Computed values

- CuAu(101) coating on orthorhombic perovskite-structured CaZrO$_3$(001): r2SCAN+rVV10 interfacial distance 1.98 Å
- NiAl(110) on Sc2O3(110) (bixbyite structure): r2SCAN+rVV10 interfacial distance 2.12 Å